{"formula": "CoNiSi4", "sg": "P4/mmm", "case": "-4.5% biaxial strain in the (001) plane", "xc": "SevenNet-0 (machine-learned potential)", "volume [Å³ per atom]": 12.9}
{"formula": "CoGePd3Si3", "sg": "Pm, monoclinic", "case": "at 2 gigapascals", "xc": "optB86b-vdW", "calculated band gap [eV]": 0.00}